Task: estimate the HSE06 with spin–orbit coupling result for conduction electrons in indium oxide fluoride (Fddd, orthorhombic).
Answer: Seebeck coefficient at 300 K (doping 1e+18 per cm³) -329 μV/K, Seebeck coefficient at 300 K (doping 1e+19 per cm³) -148 μV/K and Seebeck coefficient at 300 K (doping 1e+20 per cm³) -40 μV/K

Task: estimate the r2SCAN with spin–orbit coupling result for conduction electrons in CuSiAsS (R3m, rhombohedral) (remark: The undoped crystal's own electrons and holes change the coefficient by 10 μV/K or more up to 10¹⁹ per cm³ at 600 K and up to 10¹⁹ at 900 K, and the second set's often at heavier doping and lower temperature too. Those values hang on the gap, and on giving electrons and holes the same relaxation time. r2SCAN usually makes a gap too narrow. HSE06 gives these bands a gap of 0.99 eV).
Answer: Seebeck coefficient at 300 K (doping 1e+18 per cm³) -481 μV/K, Seebeck coefficient at 300 K (doping 1e+19 per cm³) -286 μV/K, Seebeck coefficient at 300 K (doping 1e+20 per cm³) -118 μV/K and Seebeck coefficient at 300 K (doping 1e+21 per cm³) -44 μV/K